First-principles data

Calculations on WNb$_2$CrN$_4$ (P-3m1) with r2SCAN (remark: not the ground state) yield a net spin moment of 0.4 Bohr magnetons per atom.
With HSE06, we obtain for a two-dimensional structure of InGaSe$_2$ (in-plane ε$_{xx}$ = ε$_{yy}$ = +0.75%) a calculated band gap of 2.1 eV.
Calculations on Ta$_3$S$_2$ (Aem2) ((100) in-plane biaxial strain of +3%) with CHGNet 0.3.0 (machine-learned potential) yield a strain energy per atom of 8.614 meV atom⁻¹ and an average in-plane stress (tensile positive) of 2.818 GPa.
With revPBE, we obtain for Ga2Al2N3P (Cm) (remark: doubtful: it includes the strain energy of another functional's geometry) a ΔH$_f$ of -0.6 eV atom⁻¹.